3C-SiC(001)–Sc₃Si₅ interface | r2SCAN with HSE06 band edges (remark: this method failed its lab check) | Φ_Bn: -0.02 eV | Φ_Bp: 2.25 eV